| compound | system | functional | remark | AIE [eV] |
|---|---|---|---|---|
| gaseous SiHI | name: iodosilylene | r²SCAN-D4//ωB97X-D3(BJ) | - | 8.54 |
| gaseous MePO3H2 | name: methylphosphonic acid | B2GP-PLYP-D3(BJ)//ωB97X-D3(BJ) | not checked against measurements | 10.21 |